DFT results

compound, symmetry, method, "bandgap (r2SCAN, SOC not included) [eV]"
rhombohedral Ag1 F6 Ta1, #148, r²SCAN, 3.87
C16H14N2O2S, P-1, r²SCAN, 2.84